Computed values

Task: estimate the r²SCAN+rVV10 result for triclinic AgP2S6Sb (P-1) (remark: without LO-TO splitting).
Answer: ω_max(Γ) 619 cm^-1

Q: What does r²SCAN give for monoclinic F8MgPd2 (C2/m) (remark: without LO-TO splitting)?
A: The ω_max(Γ) is 611 cm^-1.

Q: What does r²SCAN give for orthorhombic K2Ni3S4 (Fddd) (remark: without LO-TO splitting)?
A: The ω_max(Γ) is 378 cm^-1.

Q: What does r²SCAN+rVV10 give for monoclinic C3H9Cl3GaOP (Cc) (remark: without LO-TO splitting)?
A: The ω_max(Γ) is 3142 cm^-1.

Task: estimate the r²SCAN+rVV10 result for K5CuSb2 (R-3m) (remark: without LO-TO splitting).
Answer: ω_max(Γ) 248 cm^-1

Task: estimate the r²SCAN result for tetragonal CdMg6O8Zn (P4/mmm) (remark: without LO-TO splitting).
Answer: ω_max(Γ) 632 cm^-1

Q: What does r²SCAN give for BaAg2MgV2O8 (P-3) (remark: without LO-TO splitting)?
A: The ω_max(Γ) is 877 cm^-1.

Task: estimate the r²SCAN result for YBi2WO8 (Cmmm) (remark: has imaginary modes; without LO-TO splitting).
Answer: ω_max(Γ) 775 cm^-1